DFT results

| Crystal | Space group | Case | Theory | Remark | Formation energy [eV] |
|---|---|---|---|---|---|
| Hg2MgTe3 | P3m1, No. 156 | neutral missing tellurium atom (VTe) (site 1 of 6), 48-site supercell, all Δμ = 0 relative to the elemental phases | HSE06 | doubtful: it includes the strain energy of another functional's geometry | 1.56 |
| Nb3TiC2Sn2 | P3m1, No. 156 | neutral titanium antisite on the niobium site (TiNb) (site 3 of 3), 32-site supercell, all Δμ = 0 relative to the elemental phases | HSE06 | doubtful: it includes the strain energy of another functional's geometry | -0.47 |